crystal & symmetry & case & method & remark & result \\
\hline
a-In-Ga-O (cation ratio In:Ga = 1:1) & - & O atom (bonded to 2 In and 1 Ga; 2.52 Å from the defect) at an O vacancy holding two H (charge +2; as one H on metal and a hydroxyl; the missing O was bonded to 3 In and 1 Ga; nearest metals In at 2.0 Å, In at 2.2 Å, Ga at 2.4 Å, In at 2.8 Å and In at 3.8 Å) & LAK on r2SCAN geometries & such values missed their lab check; a learned potential made the glass & ¹⁷O quadrupole coupling C_Q (eQV_zz/h) 3.44 MHz \\
TiSi & Pnma & Pd migration by the interstitial mechanism, axes b < c < a & PBEsol on r2SCAN geometries & not checked against measurements & Em along [010] 1.58 eV; migration energy for three-dimensional diffusion 1.82 eV; solution energy at the highest saddle point, relative to bulk Pd 4.62 eV \\
yttrium(III) oxide & Ia-3, cubic & cubic bixbyite under relaxed (011)[100] shear & DFT (r2SCAN) & - & E_strain at shear strain γ = 21% 148.9 meV per atom; E_strain at shear strain γ = 22.8% 174.9 meV per atom; E_strain at shear strain γ = 24.5% 203.4 meV per atom \\
Al3Ir & P63/mmc, hexagonal & free-standing [0001] nanowire (d = 0.82 nm), 27-atom Al20Ir7 repeat unit & DFT (r2SCAN) & not checked against measurements; partly reconstructed from the ideal cut & formation energy per atom relative to the bulk compound at 0 K (chemical potential of excess atoms taken from iridium metal) 0.760 eV per atom; surface energy per nominal area at 0 K (excess atoms referenced to Ir metal) 1.64 J/m2 \\